Relaxed structures from a DFT study of an O vacancy near the interface of Si4O5N2 on Si(001)

They can include metastable forms and reference structures, such as a clean host or a free molecule. Learned potentials proposed many of the starting structures, and made any amorphous part.

A reaction's end (H8N22O53SSi154), relaxed in r2SCAN:
238
Lattice="11.5491 0 0 0 11.5491 0 -0.5436 -0.5228 28.8671" pbc="T T T"
O 10.925 7.281 0.12
O 3.319 11.326 0.335
O 0.414 11.352 0.309
Si 9.32 3.83 0.531
Si 10.319 11.41 0.509
O 5.162 6.033 0.592
Si 4.961 11.258 0.638
Si 2.208 3.567 0.662
Si 4.58 7.542 0.66
Si 5.198 3.287 0.818
Si 9.493 7.439 0.983
Si 2.282 7.595 1.023
Si 1.862 11.357 1.132
Si 9.576 1.79 1.806
O 5.559 8.076 1.849
Si 5.487 5.238 2.033
Si 1.812 5.532 2.033
Si 9.573 9.569 1.959
Si 5.497 1.468 2.139
Si 1.854 1.835 2.242
Si 9.413 5.505 2.202
Si 5.549 9.668 2.296
Si 1.834 9.43 2.392
Si 7.598 1.728 3.263
Si 11.365 1.866 3.413
Si 7.419 5.602 3.4
Si 11.419 5.562 3.432
Si 7.635 9.653 3.392
Si 3.671 5.568 3.513
Si 11.352 9.46 3.522
Si 3.712 1.732 3.641
Si 3.705 9.576 3.753
Si 7.511 3.657 4.736
Si 7.516 7.608 4.701
Si 7.596 -0.06 4.821
Si 11.366 7.503 4.819
Si 11.371 11.457 4.79
Si 3.712 3.695 4.925
Si 11.388 3.708 4.866
Si 3.713 7.521 4.883
Si 3.655 -0.09 5.066
Si 9.417 7.542 6.143
Si 5.674 -0.108 6.235
Si 9.486 -0.092 6.204
Si 1.756 3.693 6.245
Si 5.659 3.684 6.225
Si 9.424 3.711 6.172
Si 1.746 7.543 6.193
Si 5.658 7.564 6.189
Si 1.676 -0.1 6.264
Si 9.427 5.642 7.548
Si 1.715 9.486 7.542
Si 9.451 9.491 7.518
Si 1.731 1.796 7.627
Si 5.642 1.783 7.614
Si 9.46 1.808 7.587
Si 1.752 5.64 7.586
Si 5.66 5.639 7.562
Si 5.631 9.492 7.561
Si 3.687 1.773 8.937
Si 3.705 5.649 8.923
Si 11.361 5.649 8.934
Si 3.656 9.509 8.876
Si 7.548 9.508 8.926
Si 11.363 9.5 8.913
Si 7.55 1.784 8.976
Si 11.37 1.799 8.976
Si 7.543 5.649 8.96
Si 3.66 -0.154 10.293
Si -0.172 -0.146 10.325
Si 7.532 -0.144 10.346
Si -0.171 3.721 10.311
Si 3.691 3.701 10.278
Si 7.535 3.717 10.308
Si -0.17 7.603 10.283
Si 3.664 7.612 10.262
Si 7.54 7.599 10.294
Si 9.47 7.625 11.646
Si 5.587 7.677 11.618
Si 1.764 -0.153 11.702
Si 5.56 -0.145 11.677
Si 9.468 -0.138 11.711
Si 1.773 3.691 11.653
Si 5.601 3.719 11.652
Si 9.454 3.691 11.656
Si 1.75 7.58 11.665
Si 5.535 5.73 12.882
Si 9.507 5.661 12.904
Si 5.558 1.782 13.023
Si 1.758 5.619 12.988
Si 1.742 1.783 13.066
Si 9.446 1.792 13.07
Si 1.801 9.477 13.096
Si 5.611 9.532 13.122
Si 9.459 9.501 13.101
Si 7.519 5.8 14.073
Si -0.179 5.516 14.33
Si 3.682 5.728 14.345
Si 7.475 1.731 14.384
Si 3.666 1.856 14.441
Si -0.143 9.429 14.438
Si -0.183 1.759 14.455
Si 3.707 9.469 14.543
Si 7.551 9.631 14.521
Si 7.299 3.862 15.284
Si 7.512 7.572 15.626
Si -0.071 7.422 15.677
Si -0.197 -0.201 15.799
Si 3.74 -0.074 15.793
Si 3.585 3.856 15.762
Si -0.273 3.659 15.87
Si 3.682 7.509 15.945
Si 7.616 -0.016 16.056
Si 9.028 3.848 16.749
Si 5.602 4.458 16.807
Si 9.473 7.087 16.793
Si 1.75 0.197 16.98
H 1.736 1.693 17.032
Si 5.747 6.815 16.968
Si 1.691 4.425 17.12
Si 1.696 7 17.213
Si 5.573 -0.051 17.295
N 9.208 5.428 17.396
Si 9.669 -0.074 17.475
O 8.265 2.757 17.79
O 5.36 10.08 18.162
N 5.628 1.313 18.435
O 5.997 3.941 18.353
N 9.812 7.577 18.447
O 9.512 10.167 18.43
O 1.983 3.659 18.548
O 6.226 6.959 18.54
O 10.181 1.076 18.552
Si 6.862 2.587 18.617
Si 9.641 5.946 18.942
Si 1.827 -0.136 19.285
O 11.027 5.271 19.435
Si 1.779 8.215 19.411
O 3.398 8.583 19.412
Si 9.407 8.893 19.425
Si 4.409 9.863 19.488
N 3.537 -0.188 19.59
Si 4.509 1.241 19.79
N 1.019 1.399 19.909
Si 7.118 7.063 19.89
N 1.15 9.861 19.878
Si 10.846 1.239 20.042
Si 1.884 2.947 20.008
N 7.805 8.652 19.982
O 7.355 2.322 20.126
N 8.43 5.896 20.125
N 3.44 2.432 20.548
O 1.293 6.98 20.456
Si 0.389 5.594 20.747
O 7.527 -0.313 20.761
H 4.525 4.981 20.797
O 10.377 8.945 20.772
O 5.397 9.624 20.752
O 10.633 -0.111 20.897
O 10.127 2.407 20.912
O 1.253 4.19 20.941
H 6.144 6.9 20.962
Si 7.002 9.728 21.026
Si -0.05 10.088 21.115
Si 7.013 1.164 21.233
N 5.335 1.087 21.343
Si 8.991 5.62 21.724
N 10.736 5.851 21.99
H 2.872 0.474 22.093
Si 3.855 1.561 22.078
S 4.394 4.787 22.116
O 8.623 4.125 22.21
Si 9.23 2.632 22.267
H 5.011 5.935 22.431
O 7.967 1.616 22.458
O 8.086 6.673 22.569
O 7.333 9.273 22.564
O 0.669 10.282 22.576
Si 7.256 7.839 23.314
O 5.653 7.496 23.382
O 3.939 1.987 23.649
O 10.143 2.439 23.573
H 1.56 5.199 23.617
Si 10.959 6.169 23.679
O 10.745 7.767 23.985
Si 1.037 10.832 24.093
H 7.05 4.403 24.293
N 0.859 5.488 24.292
O 3.232 8.09 24.347
O 2.524 -0.114 24.386
O 0.037 0.487 24.488
O 9.669 5.537 24.455
Si 4.716 7.537 24.708
Si 3.583 1.003 24.926
Si 10.524 1.625 24.908
N 7.845 7.758 24.919
N 7.111 4.952 25.14
N 0.876 9.444 25.085
O 4.616 6.032 25.347
Si 8.389 6.081 25.298
Si 10.894 8.731 25.289
O 4.924 0.248 25.433
O 9.791 9.898 25.433
O 9.255 0.905 25.615
Si 2.195 8.486 25.557
N 5.384 8.63 25.843
Si 1.354 5.541 25.948
O -0.439 2.704 25.951
Si 7.069 8.835 26.045
N 7.287 10.555 26.035
O 3.041 1.926 26.143
Si 5.74 5.141 26.149
O 1.857 7.054 26.248
Si 8.92 11.005 26.251
O 2.482 4.455 26.369
O 10.894 7.856 26.644
Si 5.946 -0.079 26.664
O 2.953 9.385 26.659
N 5.101 3.671 26.78
N 8.861 6.135 26.927
Si 3.406 3.278 27
N -0.004 5.218 26.96
Si 4.448 9.117 27.186
O 6.506 1.304 27.302
Si -0.378 3.571 27.308
O 6.291 6.034 27.4
Si 10.457 6.477 27.386
O 7.469 8.372 27.555
O 9.243 10.992 27.843
Si 6.081 2.758 27.923
Si 7.63 6.781 27.939
N 5.107 10.548 27.893
O 0.716 2.834 28.228
O 9.86 3.53 28.221
O 4.379 7.902 28.232
O 7.418 3.465 28.494
H 1.209 7.314 28.539
N 3.194 2.995 28.722

A reaction's end (H8N22O53SSi154), relaxed in r2SCAN:
238
Lattice="11.5491 0 0 0 11.5491 0 -0.5436 -0.5228 28.8671" pbc="T T T"
O 10.932 7.304 0.159
O 0.414 11.346 0.301
O 3.326 11.341 0.352
Si 10.319 11.418 0.494
Si 2.194 3.548 0.641
Si 9.309 3.835 0.587
O 5.145 6.013 0.605
Si 4.577 7.526 0.68
Si 4.966 11.256 0.655
Si 5.19 3.264 0.836
Si 9.495 7.447 1.014
Si 2.278 7.587 1.035
Si 1.86 11.352 1.131
Si 9.572 1.781 1.816
O 5.55 8.056 1.876
Si 5.474 5.219 2.043
Si 1.797 5.515 2.018
Si 9.565 9.582 1.958
Si 5.494 1.453 2.161
Si 1.84 1.829 2.234
Si 9.392 5.514 2.235
Si 5.543 9.654 2.303
Si 1.829 9.425 2.389
Si 7.596 1.719 3.269
Si 11.359 1.856 3.415
Si 7.397 5.599 3.414
Si 11.414 5.553 3.43
Si 7.63 9.649 3.389
Si 3.651 5.55 3.507
Si 11.346 9.457 3.514
Si 3.696 1.723 3.638
Si 3.696 9.567 3.75
Si 7.505 3.648 4.735
Si 7.504 7.605 4.698
Si 7.589 -0.07 4.818
Si 11.362 7.496 4.806
Si 11.369 11.446 4.784
Si 3.701 3.682 4.92
Si 11.384 3.699 4.861
Si 3.702 7.507 4.87
Si 3.643 11.448 5.058
Si 9.412 7.528 6.126
Si 9.483 -0.109 6.189
Si 1.749 3.679 6.238
Si 5.65 3.669 6.213
Si 9.42 3.698 6.162
Si 1.74 7.532 6.18
Si 5.645 7.553 6.175
Si 5.663 11.425 6.218
Si 1.669 11.434 6.256
Si 5.653 5.626 7.543
Si 9.423 5.63 7.532
Si 1.712 9.47 7.528
Si 5.62 9.478 7.541
Si 9.45 9.473 7.498
Si 1.727 1.779 7.612
Si 5.632 1.765 7.59
Si 9.46 1.789 7.564
Si 1.748 5.629 7.571
Si 3.684 1.754 8.916
Si 7.544 1.754 8.935
Si 3.702 5.635 8.904
Si 7.537 5.631 8.937
Si 11.357 5.636 8.913
Si 3.651 9.494 8.859
Si 7.544 9.485 8.892
Si 11.36 9.481 8.892
Si 11.366 1.78 8.953
Si 3.664 7.597 10.242
Si -0.173 -0.166 10.298
Si 3.661 -0.171 10.271
Si 7.531 -0.17 10.304
Si -0.174 3.704 10.277
Si 3.688 3.682 10.25
Si 7.529 3.681 10.257
Si -0.171 7.587 10.263
Si 7.536 7.584 10.266
Si 5.571 -0.17 11.64
Si 1.767 3.669 11.617
Si 5.609 3.686 11.607
Si 9.441 3.655 11.599
Si 1.751 7.56 11.642
Si 9.465 7.609 11.615
Si 5.588 7.662 11.593
Si 1.762 -0.172 11.671
Si 9.46 -0.164 11.668
Si 9.484 5.621 12.83
Si 5.558 5.695 12.823
Si 1.735 1.763 13.028
Si 5.571 1.753 12.98
Si 9.445 1.765 13.018
Si 1.76 5.591 12.954
Si 1.802 9.462 13.066
Si 5.614 9.521 13.098
Si 9.451 9.489 13.069
Si 7.525 5.798 14.037
Si -0.215 5.455 14.24
Si 7.489 1.741 14.341
Si 3.718 5.667 14.275
Si -0.197 1.706 14.412
Si 3.673 1.808 14.378
Si -0.148 9.41 14.395
Si 3.707 9.46 14.513
Si 7.553 9.635 14.501
Si 7.331 3.868 15.256
Si -0.11 7.364 15.552
Si 7.534 7.571 15.597
Si 3.643 3.782 15.694
Si -0.198 -0.237 15.787
Si 3.711 -0.08 15.774
Si -0.276 3.608 15.8
Si 3.739 7.46 15.843
Si 7.631 0.017 16.015
Si 9.061 3.873 16.724
Si 5.631 4.447 16.778
Si 9.494 7.105 16.786
Si 1.732 6.728 16.854
Si 5.772 6.798 16.934
Si 1.727 0.184 17.002
H 1.702 1.682 17.002
Si 1.723 4.294 16.984
Si 5.579 0.03 17.222
N 9.24 5.446 17.39
Si 9.671 -0.042 17.462
O 8.308 2.773 17.759
O 5.372 10.15 18.067
H 1.506 7.316 18.182
O 6.054 3.971 18.33
N 5.646 1.371 18.391
N 9.798 7.622 18.442
O 9.456 10.226 18.441
O 10.229 1.124 18.509
O 2.006 3.708 18.501
O 6.237 6.965 18.506
Si 6.906 2.61 18.584
Si 9.65 5.982 18.939
O 3.27 8.791 19.198
Si 1.811 -0.016 19.341
O 11.039 5.321 19.438
Si 9.375 8.94 19.428
Si 4.393 9.976 19.36
N 3.546 -0.065 19.53
Si 4.531 1.342 19.756
N 1.024 1.53 19.923
Si 7.101 7.049 19.88
Si 10.846 1.379 20.009
Si 1.925 3.065 19.993
N 7.779 8.644 19.99
O 7.408 2.299 20.082
N 8.441 5.907 20.123
N 1.129 10.081 20.098
Si 2.039 8.569 20.292
O 1.192 7.124 20.401
N 3.477 2.538 20.552
O 5.353 9.66 20.63
Si 0.394 5.697 20.735
O 7.509 -0.334 20.793
O 10.311 9.101 20.793
O 10.543 0.081 20.917
O 10.131 2.568 20.858
O 1.335 4.338 20.919
H 6.109 6.842 20.939
Si 6.94 9.714 21.01
Si 7.038 1.169 21.21
Si -0.179 10.283 21.209
N 5.356 1.156 21.31
Si 8.997 5.649 21.73
Si 3.871 1.606 22.049
N 10.746 5.888 22.005
H 2.879 0.526 22.057
S 3.059 8.593 22.098
Si 9.253 2.675 22.245
O 8.624 4.162 22.252
O 8.002 1.642 22.421
O 8.081 6.699 22.56
O 7.172 9.235 22.558
H 1.957 8.163 22.722
O 0.414 10.433 22.727
Si 7.192 7.804 23.327
O 10.195 2.409 23.525
O 5.627 7.356 23.462
O 3.968 2.021 23.628
H 1.37 4.879 23.72
Si 10.972 6.192 23.698
O 10.807 7.785 24.027
Si 1.008 10.901 24.195
H 7.069 4.406 24.342
N 0.882 5.528 24.325
O 2.526 -0.073 24.37
O 9.669 5.567 24.456
O 3.248 8.015 24.575
O 0.09 0.576 24.713
Si 4.74 7.462 24.811
Si 3.596 1.035 24.91
Si 10.489 1.679 24.936
N 7.847 7.765 24.92
N 7.136 4.948 25.194
N 0.901 9.478 25.154
Si 8.401 6.098 25.322
Si 10.907 8.765 25.324
O 4.922 0.268 25.446
O 9.804 9.938 25.414
O 4.621 5.98 25.472
O 9.2 0.936 25.58
Si 2.185 8.507 25.697
N 5.406 8.615 25.888
O 10.963 2.821 25.963
Si 1.351 5.562 25.998
N 7.288 10.556 26.036
O 3.041 1.962 26.115
Si 7.088 8.836 26.06
Si 5.777 5.11 26.223
Si 8.914 11.033 26.235
O 2.483 4.473 26.402
O 1.774 7.083 26.353
Si 5.948 -0.082 26.673
O 10.859 7.912 26.691
N 5.119 3.644 26.82
O 2.961 9.407 26.775
N 8.879 6.15 26.949
Si 3.413 3.285 27.014
N 0 5.25 27.016
Si 4.478 9.11 27.231
O 6.523 1.289 27.32
Si -0.404 3.615 27.348
Si 10.464 6.514 27.424
O 6.324 6.008 27.471
O 7.498 8.378 27.57
O 9.257 11.029 27.824
N 5.132 10.548 27.919
Si 6.09 2.728 27.958
Si 7.653 6.791 27.97
O 0.724 2.821 28.181
O 9.894 3.59 28.337
O 4.412 7.882 28.26
O 7.434 3.438 28.508
H 1.204 7.322 28.558
N 3.192 2.972 28.727

A reaction's end (H8N22O53SSi154), relaxed in HSE06:
238
Lattice="11.5491 0 0 0 11.5491 0 -0.5436 -0.5228 28.8671" pbc="T T T"
O 10.931 7.271 0.12
O 0.409 11.352 0.334
O 3.314 11.319 0.353
Si 9.322 3.818 0.54
Si 10.317 11.409 0.529
O 5.161 6.039 0.615
Si 4.954 11.254 0.645
Si 2.21 3.57 0.667
Si 4.58 7.546 0.685
Si 5.186 3.295 0.824
Si 9.502 7.436 0.98
Si 2.283 7.591 1.052
Si 1.859 11.356 1.148
Si 9.581 1.788 1.825
O 5.56 8.08 1.87
Si 5.482 5.24 2.048
Si 9.577 9.563 1.971
Si 5.491 1.471 2.142
Si 1.817 5.527 2.053
Si 1.859 1.837 2.249
Si 9.414 5.503 2.205
Si 5.547 9.671 2.31
Si 1.833 9.43 2.41
Si 7.596 1.727 3.269
Si 11.37 1.867 3.425
Si 7.421 5.6 3.408
Si 11.418 5.559 3.44
Si 7.638 9.652 3.4
Si 3.671 5.569 3.53
Si 11.351 9.459 3.537
Si 3.714 1.734 3.65
Si 3.705 9.579 3.766
Si 7.512 3.655 4.742
Si 7.517 7.607 4.707
Si 7.598 -0.059 4.825
Si 11.367 7.5 4.827
Si 11.373 11.459 4.798
Si 3.716 3.694 4.936
Si 11.389 3.708 4.876
Si 3.713 7.523 4.894
Si 3.657 -0.087 5.076
Si 9.417 7.541 6.148
Si 5.678 -0.107 6.24
Si 9.486 -0.09 6.208
Si 5.663 3.683 6.232
Si 9.424 3.709 6.177
Si 1.746 7.543 6.2
Si 5.661 7.565 6.195
Si 1.676 -0.099 6.27
Si 1.758 3.694 6.251
Si 1.716 9.487 7.545
Si 9.452 9.492 7.52
Si 1.732 1.796 7.631
Si 5.645 1.783 7.618
Si 9.461 1.808 7.592
Si 1.754 5.64 7.591
Si 5.662 5.639 7.565
Si 9.428 5.641 7.552
Si 5.633 9.494 7.564
Si 3.689 1.773 8.938
Si 11.362 5.649 8.935
Si 3.708 5.65 8.925
Si 3.658 9.511 8.876
Si 7.551 9.509 8.928
Si 11.364 9.502 8.914
Si 7.552 1.784 8.98
Si 11.372 1.8 8.979
Si 7.545 5.65 8.963
Si 3.662 -0.154 10.293
Si -0.169 -0.145 10.325
Si 7.534 -0.144 10.348
Si -0.168 3.722 10.31
Si 3.693 3.702 10.276
Si 7.537 3.718 10.308
Si -0.169 7.605 10.281
Si 3.666 7.614 10.261
Si 7.542 7.601 10.294
Si 1.776 3.693 11.65
Si 5.603 3.719 11.649
Si 9.472 7.628 11.643
Si 5.588 7.68 11.614
Si 1.766 -0.152 11.701
Si 5.561 -0.144 11.676
Si 9.471 -0.137 11.71
Si 9.457 3.692 11.653
Si 1.751 7.583 11.661
Si 5.535 5.731 12.872
Si 9.513 5.663 12.895
Si 5.559 1.783 13.018
Si 1.761 5.623 12.982
Si 1.744 1.786 13.061
Si 9.449 1.794 13.066
Si 1.802 9.478 13.094
Si 5.612 9.533 13.12
Si 9.461 9.503 13.098
Si 7.52 5.801 14.056
Si -0.175 5.52 14.321
Si 3.685 5.731 14.337
Si 7.478 1.732 14.376
Si -0.181 1.763 14.449
Si 3.667 1.859 14.435
Si -0.142 9.43 14.435
Si 3.708 9.467 14.539
Si 7.553 9.633 14.515
Si 7.304 3.867 15.269
Si 7.515 7.567 15.607
Si -0.069 7.421 15.672
Si -0.198 -0.196 15.791
Si 3.737 -0.072 15.782
Si 3.586 3.86 15.751
Si -0.271 3.668 15.859
Si 3.688 7.505 15.937
Si 7.614 -0.012 16.048
Si 9.028 3.854 16.738
Si 5.606 4.459 16.788
Si 9.471 7.08 16.781
Si 1.749 0.211 16.966
H 1.734 1.708 17
Si 5.757 6.813 16.956
Si 1.693 4.431 17.108
Si 1.701 6.999 17.203
Si 5.566 -0.044 17.286
N 9.213 5.428 17.395
Si 9.667 -0.069 17.466
O 8.258 2.753 17.763
O 5.356 10.092 18.152
O 5.996 3.936 18.33
N 5.62 1.32 18.42
N 9.794 7.585 18.429
O 9.504 10.171 18.413
O 10.179 1.074 18.547
O 1.978 3.661 18.533
O 6.249 6.963 18.521
Si 6.859 2.585 18.596
Si 9.639 5.959 18.937
Si 1.829 -0.128 19.272
O 11.027 5.297 19.434
Si 1.788 8.22 19.401
O 3.401 8.595 19.397
Si 9.404 8.902 19.412
Si 4.409 9.875 19.478
N 3.536 -0.178 19.576
Si 4.505 1.251 19.777
N 1.02 1.404 19.893
Si 7.127 7.073 19.879
N 1.159 9.865 19.863
Si 10.85 1.236 20.033
Si 1.88 2.954 19.993
N 7.808 8.663 19.981
O 7.358 2.312 20.1
N 8.437 5.911 20.126
O 1.301 6.99 20.446
N 3.434 2.436 20.537
Si 0.392 5.609 20.741
O 10.388 8.952 20.746
O 5.394 9.632 20.739
O 7.521 -0.312 20.779
H 4.519 4.975 20.783
O 10.648 -0.114 20.882
O 10.132 2.391 20.918
O 1.249 4.199 20.921
H 6.143 6.905 20.946
Si 6.995 9.729 21.027
Si -0.038 10.088 21.101
Si 7.009 1.172 21.218
N 5.332 1.103 21.322
Si 9 5.63 21.722
N 10.743 5.869 21.99
H 2.876 0.474 22.078
Si 3.855 1.564 22.064
S 4.359 4.791 22.098
O 8.648 4.129 22.197
Si 9.232 2.629 22.265
O 7.953 1.636 22.443
H 4.986 5.929 22.423
O 8.08 6.67 22.568
O 7.313 9.262 22.561
O 0.67 10.281 22.567
Si 7.244 7.83 23.313
O 5.645 7.483 23.39
O 3.949 1.978 23.637
O 10.125 2.419 23.582
H 1.548 5.192 23.618
Si 10.957 6.174 23.681
O 10.746 7.766 24.002
Si 1.035 10.828 24.085
H 7.053 4.398 24.309
N 0.852 5.485 24.293
O 2.515 -0.102 24.375
O 9.661 5.543 24.444
O 3.236 8.079 24.357
O 0.027 0.474 24.486
Si 4.719 7.53 24.721
Si 3.585 1.003 24.916
Si 10.516 1.61 24.915
N 7.833 7.757 24.917
N 0.882 9.44 25.08
N 7.115 4.953 25.151
Si 8.388 6.087 25.295
Si 10.901 8.728 25.304
O 4.914 0.234 25.433
O 4.628 6.03 25.365
O 9.79 9.882 25.469
O 9.256 0.886 25.629
Si 2.196 8.475 25.559
Si 1.349 5.532 25.947
N 5.38 8.626 25.855
O -0.449 2.686 25.962
O 3.057 1.934 26.131
Si 7.064 8.831 26.05
N 7.283 10.55 26.051
Si 5.75 5.14 26.164
O 1.852 7.044 26.245
Si 8.917 10.995 26.275
O 2.48 4.45 26.366
Si 5.932 -0.089 26.668
O 10.915 7.849 26.653
O 2.949 9.366 26.667
N 5.105 3.674 26.792
N 8.87 6.145 26.92
Si 3.41 3.281 26.999
N -0.008 5.207 26.958
Si 4.443 9.108 27.199
O 6.477 1.298 27.306
Si -0.385 3.562 27.312
O 6.307 6.024 27.417
Si 10.465 6.473 27.387
O 7.471 8.367 27.556
Si 6.072 2.751 27.933
Si 7.643 6.782 27.937
N 5.095 10.542 27.901
O 9.236 10.991 27.867
O 0.706 2.84 28.244
O 9.854 3.525 28.226
O 4.373 7.907 28.258
O 7.416 3.43 28.516
H 1.217 7.296 28.562
N 3.189 3 28.72

A reaction's end (H8N22O53SSi154), relaxed in HSE06:
238
Lattice="11.5491 0 0 0 11.5491 0 -0.5436 -0.5228 28.8671" pbc="T T T"
O 10.932 7.293 0.157
O 0.407 11.348 0.326
O 3.319 11.334 0.369
Si 10.315 11.417 0.515
Si 9.309 3.824 0.591
O 5.148 6.02 0.627
Si 2.195 3.555 0.651
Si 4.579 7.529 0.705
Si 4.957 11.253 0.661
Si 5.176 3.275 0.841
Si 9.499 7.444 1.009
Si 2.28 7.582 1.059
Si 1.855 11.352 1.146
Si 9.576 1.78 1.835
O 5.552 8.06 1.897
Si 1.803 5.512 2.041
Si 9.569 9.576 1.97
Si 5.47 5.222 2.059
Si 5.489 1.458 2.161
Si 1.845 1.832 2.243
Si 9.394 5.511 2.235
Si 5.541 9.658 2.316
Si 1.827 9.425 2.404
Si 7.593 1.718 3.274
Si 11.364 1.858 3.426
Si 7.401 5.596 3.422
Si 11.413 5.55 3.439
Si 7.632 9.648 3.396
Si 3.652 5.552 3.524
Si 11.346 9.455 3.528
Si 3.699 1.724 3.647
Si 3.695 9.569 3.761
Si 7.507 3.645 4.741
Si 7.507 7.604 4.703
Si 7.591 -0.069 4.822
Si 11.363 7.493 4.814
Si 11.372 11.447 4.79
Si 3.706 3.682 4.93
Si 11.385 3.7 4.871
Si 3.703 7.51 4.88
Si 3.645 11.45 5.067
Si 9.413 7.527 6.131
Si 9.486 -0.108 6.192
Si 1.752 3.68 6.244
Si 5.655 3.668 6.22
Si 9.421 3.697 6.167
Si 1.741 7.531 6.186
Si 5.649 7.552 6.181
Si 5.667 11.425 6.222
Si 1.67 11.434 6.261
Si 5.656 5.626 7.547
Si 9.425 5.629 7.535
Si 1.714 9.471 7.53
Si 5.624 9.478 7.544
Si 9.453 9.473 7.499
Si 1.729 1.779 7.616
Si 5.636 1.763 7.594
Si 9.463 1.789 7.568
Si 1.751 5.629 7.575
Si 3.686 1.753 8.916
Si 7.548 1.752 8.937
Si 3.705 5.635 8.906
Si 7.541 5.631 8.94
Si 11.359 5.636 8.914
Si 3.655 9.494 8.859
Si 7.548 9.485 8.893
Si 11.363 9.482 8.893
Si 11.369 1.779 8.956
Si 3.691 3.681 10.248
Si 3.666 7.598 10.242
Si -0.17 -0.166 10.298
Si 3.664 -0.171 10.271
Si 7.535 -0.172 10.305
Si -0.17 3.704 10.276
Si 7.534 3.68 10.255
Si -0.167 7.588 10.261
Si 7.54 7.584 10.266
Si 5.575 -0.172 11.638
Si 1.772 3.67 11.614
Si 5.613 3.682 11.601
Si 9.445 3.654 11.595
Si 1.754 7.561 11.64
Si 9.469 7.611 11.613
Si 5.591 7.664 11.589
Si 1.766 -0.173 11.67
Si 9.464 -0.165 11.667
Si 9.491 5.621 12.822
Si 5.561 5.693 12.811
Si 1.765 5.593 12.949
Si 1.739 1.764 13.023
Si 5.576 1.751 12.975
Si 9.45 1.765 13.013
Si 1.804 9.462 13.064
Si 5.618 9.521 13.096
Si 9.455 9.489 13.068
Si 7.528 5.798 14.02
Si -0.21 5.457 14.233
Si 7.494 1.741 14.333
Si 3.727 5.664 14.264
Si -0.192 1.708 14.404
Si 3.678 1.805 14.37
Si -0.144 9.41 14.394
Si 3.711 9.456 14.508
Si 7.556 9.637 14.497
Si 7.338 3.871 15.242
Si -0.104 7.362 15.549
Si 7.54 7.563 15.58
Si 3.65 3.78 15.681
Si -0.195 -0.231 15.78
Si 3.709 -0.081 15.766
Si -0.273 3.612 15.788
Si 3.751 7.452 15.828
Si 7.63 0.02 16.009
Si 9.063 3.877 16.715
Si 5.637 4.447 16.761
Si 1.745 6.717 16.835
Si 9.495 7.097 16.775
Si 5.784 6.796 16.923
Si 1.728 0.196 16.994
H 1.704 1.695 16.974
Si 1.73 4.289 16.967
Si 5.574 0.038 17.216
N 9.248 5.445 17.389
Si 9.672 -0.035 17.454
O 8.303 2.769 17.735
O 5.369 10.163 18.061
H 1.544 7.289 18.174
O 6.055 3.968 18.31
N 5.64 1.38 18.377
N 9.781 7.628 18.425
O 9.454 10.229 18.422
O 10.229 1.122 18.509
O 2.002 3.71 18.487
O 6.257 6.97 18.49
Si 6.905 2.609 18.566
Si 9.647 5.994 18.935
O 3.275 8.804 19.193
Si 1.815 -0.007 19.335
O 11.036 5.345 19.441
Si 9.373 8.949 19.413
Si 4.394 9.991 19.354
N 3.547 -0.051 19.519
Si 4.53 1.356 19.744
N 1.025 1.537 19.911
Si 7.108 7.064 19.87
Si 10.85 1.376 20.006
Si 1.923 3.074 19.98
N 7.782 8.659 19.985
O 7.41 2.292 20.06
N 8.444 5.925 20.124
N 1.145 10.088 20.096
Si 2.052 8.577 20.29
O 1.201 7.135 20.395
N 3.472 2.545 20.542
O 5.354 9.673 20.621
Si 0.396 5.714 20.731
O 7.504 -0.328 20.81
O 10.323 9.108 20.765
O 10.559 0.078 20.913
O 10.136 2.554 20.868
O 1.334 4.351 20.901
H 6.109 6.859 20.924
Si 6.937 9.719 21.01
Si 7.034 1.179 21.198
Si -0.167 10.281 21.2
N 5.353 1.175 21.292
Si 9.001 5.662 21.728
H 2.884 0.526 22.043
Si 3.869 1.611 22.036
N 10.75 5.908 22.004
S 3.075 8.582 22.09
Si 9.25 2.677 22.246
O 8.642 4.17 22.238
O 7.986 1.664 22.41
O 8.072 6.699 22.559
O 7.16 9.228 22.552
H 1.981 8.135 22.71
O 0.42 10.42 22.719
Si 7.18 7.801 23.324
O 10.168 2.404 23.541
O 5.618 7.357 23.466
O 3.97 2.015 23.616
H 1.349 4.871 23.719
Si 10.966 6.199 23.701
O 10.805 7.786 24.046
Si 1.003 10.897 24.187
N 0.87 5.523 24.324
O 2.512 -0.057 24.361
H 7.068 4.404 24.352
O 9.657 5.576 24.444
O 3.246 8.011 24.574
O 0.071 0.562 24.693
Si 4.738 7.46 24.818
Si 3.595 1.037 24.901
Si 10.48 1.666 24.942
N 7.832 7.767 24.917
N 7.135 4.952 25.197
N 0.902 9.478 25.154
Si 8.395 6.106 25.316
Si 10.91 8.764 25.34
O 4.909 0.256 25.444
O 4.628 5.982 25.48
O 9.798 9.925 25.45
O 9.201 0.922 25.601
Si 2.182 8.497 25.695
N 5.398 8.612 25.898
O 10.973 2.796 25.973
Si 1.342 5.553 25.994
O 3.054 1.971 26.106
Si 7.078 8.835 26.063
N 7.279 10.554 26.05
Si 5.782 5.112 26.231
O 1.768 7.072 26.345
Si 8.907 11.024 26.261
O 2.477 4.469 26.396
Si 5.93 -0.088 26.675
O 10.876 7.906 26.701
N 5.118 3.651 26.828
O 2.954 9.386 26.782
N 8.883 6.16 26.939
Si 3.413 3.289 27.012
N -0.008 5.239 27.011
Si 4.471 9.101 27.243
O 6.49 1.285 27.323
Si -0.412 3.605 27.352
Si 10.467 6.509 27.422
O 6.334 6.002 27.48
O 7.494 8.374 27.568
O 9.244 11.025 27.85
N 5.117 10.544 27.924
Si 6.078 2.725 27.966
Si 7.661 6.792 27.964
O 0.71 2.831 28.207
O 9.876 3.578 28.325
O 4.409 7.888 28.286
O 7.425 3.408 28.533
H 1.215 7.296 28.575
N 3.186 2.982 28.726
